DFT results

Q: What does r2SCAN give for K3NaTc2O8 (space group C2/m)?
A: The zz component of the Na electric-field-gradient tensor in its principal axis system is -0.67 ×10²¹ V/m², the sodium electric field gradient (EFG) asymmetry parameter is 0.10, the Na NQCC (absolute value) is 1.69 MHz, the highest Na NQR frequency is 0.849 MHz, the zz component of the Tc electric-field-gradient tensor in its principal axis system is 13.4 ×10²¹ V/m² and the technetium electric field gradient (EFG) asymmetry parameter is 0.24.

Task: estimate the r2SCAN result for Ag5BiSe4 (space group Immm).
Answer: energy separation ΔE to the next valence band 0.40 eV

Task: estimate the r2SCAN result for tetragonal Cu6NbSe8V (space group P-42m, No. 111).
Answer: ratio of bulk modulus to shear modulus 1.60, speed of longitudinal sound waves 3.63 km/s, transverse speed of sound 2.12 km/s, Debye-averaged speed of sound 2.35 km/s, Debye temperature 249 K and κ_L,min 0.55 W/m·K

Q: What does r²SCAN+rVV10 shifted to the HSE06 gap give for rhombohedral Br8In3MgNa3 (space group R-3m, No. 166)?
A: The long-wavelength refractive index is 1.97, the high-frequency relative permittivity is 3.87, the refractive index at 589 nm is 2.05, the long-wavelength Δn is 0.090, the double refraction for 589 nm light is 0.096 and the Abbe number V_d is 15.